DFT results

With HSE06 on r²SCAN+rVV10 geometries, we obtain for rutile TiO<sub>2</sub>–SnO<sub>2</sub> with (110) superlattice ordering (3:1 cation layers per repeat, no external stress) (remark: not checked against measurements; the rutile cell can't hold a distortion that may lower it) a total energy referenced to 0.75 rutile-phase TiO<sub>2</sub> plus 0.25 rutile-phase SnO<sub>2</sub> of 76.2 meV per formula unit.